Computed values

compound & symmetry & method & V/N [Å3/atom] \\
\hline
YCu₂O₄ & I4₁/a, tetragonal & r2SCAN+rVV10 & 10.7 \\
LiAgF4 & I4/mcm & r2SCAN & 11.7 \\
Na2LiAlCl6 & P21/c & r2SCAN & 20.6 \\
Pt₂AlP & Pmn2₁, orthorhombic & r2SCAN & 15.4 \\
PSBr & P2₁/c, monoclinic & r2SCAN+D4 & 26.8 \\
LiYCu₂Ga₂ & Cmmm, orthorhombic & r2SCAN & 15.8 \\
TaTeSe & Cm, monoclinic & r2SCAN+rVV10 & 24.8 \\
LiLuO₂ & R3̄m, rhombohedral & r2SCAN & 11.6 \\